Simulation summary

At the r²SCAN+D4 level, Ge3As2Te6 (space group No. 166) shows an E_f of 0.00 eV per atom.

According to HSE06, P2Te2O9 (space group No. 9) has an E_f of -1.66 eV per atom. As measured, it has a formation enthalpy of -2264.4 kJ/mol (298 K).

At the r²SCAN level, Nb6RhPd (space group No. 200) shows an E_f of -0.24 eV per atom.

At the r²SCAN level, Sr2MgIrO6 (space group No. 87) shows an E_f of -2.33 eV per atom.

At the r²SCAN level, Ba3GaN3 (space group No. 176) shows an E_f of -0.70 eV per atom.

At the r²SCAN level, Cu2In3 (space group P-3m1) shows an E_f of 0.01 eV per atom.

According to r²SCAN, AgHg2AlTe4 (space group No. 82) has an E_f of -0.31 eV per atom.

At the r²SCAN level, RbAlP (space group No. 194) shows an E_f of -0.42 eV per atom.

At the r²SCAN level, CuAsO4 (space group No. 15) shows an E_f of -0.96 eV per atom.

According to r²SCAN, CsDyBeTe3 (space group No. 63) has an E_f of -1.25 eV per atom.

According to r²SCAN, CdGaSbTe (space group No. 31) has an E_f of -0.37 eV per atom.

According to r²SCAN+rVV10, In2Te2Se (space group No. 9) has an E_f of -0.49 eV per atom.